Computed values

formula; case; functional; remark; log10(reaction probability per collision from the gas) at 300 °C, site blocking by the layer ignored
reaction Rh(acac)(cod)* → Rh(cyclo[CCH2CH2CHCHCH2CH2CH])(acac)* + H* on Rh(211) precovered with 7.9 NH per nm²; 1.78 nm² cell, acac: acetylacetonate, cod: 1,5-cyclooctadiene; harmonic transition-state theory on rev-vdW-DF2; "this method missed its lab check on clean surfaces' barriers; the surface itself rearranges; the layer rearranges into a higher form than its reference, and a lower one may exist; any barrier to entering the layer is left out; may be too fast, as any rise to the separated fragments isn't counted"; -4.4